Calculated properties

Within r2SCAN+SOC, NaMoO3F in P21/m is found to have an energy separation of the spin-split valence bands of 0.00 meV, a VB spin-splitting coefficient α of 0.00 eV Å, a spin splitting ΔCB of 0.00 meV and a conduction-band spin-splitting constant α of 0.00 eV Å. magnesium phosphide (Mg3P2) in R-3c, #167 was studied in r2SCAN+SOC, where its energy separation of the spin-split valence bands equals 0.00 meV, its VB spin-splitting coefficient α equals 0.00 eV Å, its spin splitting ΔCB equals 0.00 meV and its conduction-band spin-splitting constant α equals 0.00 eV Å. Within r2SCAN+SOC, K4AuI3 in Cmmm is found to have an energy separation of the spin-split valence bands of 0.00 meV, a VB spin-splitting coefficient α of 0.00 eV Å, a spin splitting ΔCB of 0.00 meV and a conduction-band spin-splitting constant α of 0.00 eV Å. HgNF in P21/c, #14 was studied in r2SCAN+SOC, where its energy separation of the spin-split valence bands equals 0.00 meV, its VB spin-splitting coefficient α equals 0.00 eV Å, its spin splitting ΔCB equals 0.00 meV and its conduction-band spin-splitting constant α equals 0.00 eV Å.